We ran DFT-r2SCAN on PtZn₂Ga (space group F4̄3m) and found that its enthalpy of formation is -0.27 eV per atom.
When Ta₃Ir₄Al (space group P4/mmm) is calculated with DFT-r2SCAN, the enthalpy of formation is -0.77 eV per atom.